Simulation summary

crystal & case & functional & remark & ΔE_seg from a substitutional site in bulk NiAl (negative = attractive) [eV] \\
\hline
NiAl (CsCl prototype), Σ5 (210)[001] symmetric tilt GB, Zr on Al site & X_Al substitutional at the GB, distance to GB plane 2.1 Å, one X atom per 0.73 nm² & r²SCAN & not checked against measurements & -0.53 \\